Computed values

Formula, Case, Method, Remark, Result
Mo(CO)6/wz-ZnO(10-10) (clean), "undissociated, 0.75 molecules/nm²", r2SCAN+rVV10, not checked against measurements, adsorption energy (negative if bound) -1.53 eV
SiH2Cl2 adsorbate on bixbyite In2O3(111) bearing 10.1 F per nm² from fluorination, "undissociated, 0.56 molecules/nm²", ωB97M-V//r2SCAN+rVV10, "not checked against measurements; one of several forms of this termination; at best metastable, as a reacted form is lower in r2SCAN+rVV10", adsorption energy (negative if bound) -0.80 eV
"SiH3F/ZrSi2(021) (c < a < b setting, Si-terminated)", -, r2SCAN+rVV10//rev-vdW-DF2, the same calculation in rev-vdW-DF2 missed its lab check, "adsorption energy (negative if bound) -0.50 eV; formation energy (against HF(g), SiH4(g) and H2(g)) -1.65 eV"
Al(N(CH3)2)2(EtCp) adsorbed on Al-terminated NiAl(100), -, rev-vdW-DF2, "this method missed its lab check; an adsorbate's ring lies on the surface, and has nearly left its metal; some starts fell apart, so it may be short-lived", "adsorption energy (negative if bound) -4.28 eV; formation energy (against Al(s), CH4(g), NH3(g) and H2(g)) 6.04 eV"
SiH3(NMe2) adsorbed on bare amorphous HfO2, "undissociated, 0.84 molecules/nm²", RPBE-D3//r2SCAN+rVV10, "not checked against measurements; one small patch, and a learned potential made the glass", adsorption energy (negative if bound) -1.63 eV
adsorbed MoO2Br2 on Mo(321) with preadsorbed Al at 5.4 atoms/nm², lateral cell area: 1.11 nm², RPBE//rev-vdW-DF2, the same calculation in rev-vdW-DF2 missed its lab check on clean surfaces; it may split as it lands, adsorption energy (negative if bound) -3.28 eV
AlH(CH3)2 adsorbed on Al-terminated θ-CuAl2(001) precovered with 1.1 iPr-amd per nm², "1.83 nm² cell, iPr-amd: N,N'-diisopropylacetamidinate", RPBE//rev-vdW-DF2, the same calculation in rev-vdW-DF2 missed its lab check on clean surfaces, adsorption energy (negative if bound) -0.55 eV
WCl5 on Ge(100)-(2×1) with each dimer atom capped by a single Cl, "undissociated, 0.78 molecules/nm²", r2SCAN+rVV10, not checked against measurements, adsorption energy (negative if bound) -0.40 eV
Ru(tmm)(CO)3 adsorbed on Ru(10-15) precovered with 8.9 NH per nm², "1.69 nm² cell, tmm: trimethylenemethane", RPBE//rev-vdW-DF2, the same calculation in rev-vdW-DF2 missed its lab check on clean surfaces, adsorption energy (negative if bound) 1.32 eV
"H2* on CsCl-structured RuSi(110), Ru/Si-terminated, precovered with 8.2 Cl nm⁻²", lateral cell area: 0.97 nm², RPBE//rev-vdW-DF2, "the same calculation in rev-vdW-DF2 missed its lab check on clean surfaces; the layer rearranges into a higher form than its reference, and a lower one may exist; the layer has a lower arrangement that the search missed; the search may have missed a lower arrangement of the layer", adsorption energy (negative if bound) 0.05 eV; change in adsorption energy from the clean surface (positive if weaker) 0.18 eV
Ti(OiPr)4 adsorbed on bare Pt(111), "coverage 0.60 per nm², intact", r2SCAN+rVV10, this method missed its lab check; the program warned about an electronic state, adsorption energy (negative if bound) -2.59 eV
Si2Cl6 adsorbed on Si-terminated Mo3Si(110) precovered with 5.2 I per nm², 1.35 nm² cell, RPBE//rev-vdW-DF2, the same calculation in rev-vdW-DF2 missed its lab check on clean surfaces, adsorption energy (negative if bound) 0.39 eV
SiMe2(NMe2)2 adsorbed on a free monolayer of WS2, "undissociated, 0.72 molecules/nm²", HSE06-D3//r2SCAN+rVV10, not checked against measurements, adsorption energy (negative if bound) -0.79 eV
SiH4* on Ni/Si-terminated NiSi(111) bearing 1.9 pre-adsorbed 1-dimethylamino-2-propoxide (dmap) ligands per nm², "1.54 nm² cell, dmap: 1-dimethylamino-2-propoxide", rev-vdW-DF2, this method missed its lab check on clean surfaces; an adsorbed state may be short-lived; the layer has a lower arrangement that the search missed, adsorption energy (negative if bound) -0.41 eV
SiH4 on the Si-terminated (112) surface of tetragonal WSi2 bearing 4.8 CH3 species per nm², lateral cell area: 1.24 nm², optB88-vdW//rev-vdW-DF2, the same calculation in rev-vdW-DF2 missed its lab check on clean surfaces, adsorption energy (negative if bound) -0.24 eV; change in adsorption energy from the clean surface (positive if weaker) 0.04 eV
"ZnEt2 adsorbed on TiN(111), with a full layer of F in the places of the next N", "undissociated, 1.08 molecules/nm²", r2SCAN+rVV10, not checked against measurements; an idealized termination, adsorption energy (negative if bound) -0.47 eV
SiMe2(NMe2)2 adsorbed on bare β-Si3N4(0001), "undissociated, 0.67 molecules/nm²", rev-vdW-DF2//r2SCAN+rVV10, "not checked against measurements; the surface is metastable, as it has a lower form; at best metastable, as a reacted form is lower in r2SCAN+rVV10", adsorption energy (negative if bound) -3.29 eV
"GeH4 adsorbed on Si(100)-(2×1), with one NH2 and one H on each dimer, and every NH2 on the same side of the row", "coverage 0.85 per nm², intact", RPBE-D3//r2SCAN+rVV10, not checked against measurements, adsorption energy (negative if bound) -0.18 eV